DFT results

We ran r2SCAN meta-GGA on Ca2Pt3Zn in R-3m, No. 166 and found that its density of states within about 0.2 eV of the Fermi level is 0.297 states/eV per atom, its Drude plasma energy (mean over directions) is 3.939 eV, its Drude plasma energy (in the basal plane) is 3.578 eV, its Drude plasma energy (along c) is 4.578 eV, its resistivity times mean free path, ρλ (mean over directions) is 20.62 10⁻¹⁶ Ω m² and its resistivity times mean free path, ρλ (in the basal plane) is 23.51 10⁻¹⁶ Ω m².